Calculated properties

4H-SiC (P63mc), interstitial Au, 4H polytype, charge 0, spin 1/2, about C1 symmetry, nucleus: Si with 2 C at 1.79 to 1.83 Å, 1 Au at 2.15 Å and 2 Si at 2.45 to 2.49 Å, with the most spin
functional: HSE06
remark: this charge is never the stable one; the isotropic part lacks core polarization
Si-29 contact hyperfine constant: -425 MHz
anisotropic part b of the silicon-29 hyperfine interaction (where A∥ = a + 2b): -50.0 MHz

Si, complex of substitutional Au and Li at an interstitial site, charge 0, spin 1, about C3v symmetry, nucleus: Si with 4 Si at 2.36 Å, 5.95 Å from the atom with the most spin, mean of 6 alike
functional: PBEsol on HSE06 geometries
remark: the ground state is unsure; the isotropic part lacks core polarization
Si-29 contact hyperfine constant: -10.9 MHz
anisotropic part b of the silicon-29 hyperfine interaction (where A∥ = a + 2b): -2.10 MHz